First-principles data

cubic Ag₃LiI₄ (P-43m) | r2SCAN with spin-orbit coupling | r2SCAN+SOC band gap: 2.22 eV
rhombohedral W₂Se₃S (R3m) | r2SCAN+rVV10 | heat of formation: -0.69 eV/atom
rhombohedral HoOCl (R-3m) | r2SCAN+rVV10 | ρ_calc: 6.38 g/cm³ | energy above the lowest-energy combination of other phases: -116 meV atom⁻¹
rhombohedral CdCu₂Y₂Te₅ (R3m) | PBE | cell volume per atom: 30.0 Å^3/atom
SrPt2Ge2 (I4/mmm) | r2SCAN | ρ_calc: 10.30 g/cm³ | E_coh per atom: 4.97 eV/atom | density of states at the Fermi energy: 0.49 per eV per atom
K2BrCl (Fd-3m) | HSEsol | computed VBM–CBM gap: 5.75 eV
cubic AlMoMn₂ (Fm-3m), double counting: fixed, kelvin: 600 | PBEsol+DMFT at 600 K with a fixed double counting, paramagnetic | band gap of the paramagnetic state from DMFT: 0.0 eV | DMFT quasiparticle mass enhancement m*/mb: 1.7 | γ_DMFT per f.u.: 22.1 mJ/(mol K²) | largest persistent on-site moment along one axis in the paramagnetic DMFT solution: 0.7 Bohr magnetons | highest DMFT-calculated instantaneous local moment along the quantization axis: 2.07 Bohr magnetons
Hf2Nb2BC3 (P4/mmm) | r2SCAN | cell volume per atom: 12.1 Å^3/atom
FeIrAs4 (P2/m) | r2SCAN (remark: the magnetic order is undecided) | maximum local moment m_max: 0.92 Bohr magnetons | magnetization: 0.00 T | absolute value of the spin polarization at EF: 0.0 % | energy change from FM to the most stable non-FM ordering: 0.0 meV per magnetic atom
monoclinic V₂K₄O₇ (C2/m) | r2SCAN | cell volume per atom: 18.8 Å^3/atom
monoclinic CsAuSe₂O₈ (C2/m) | HSE06 | computed smallest direct band-gap energy Eg,dir: 3.19 eV
monoclinic CeBC₈ (C2/m) | PBE | net magnetic moment μ: 0.00 μB per atom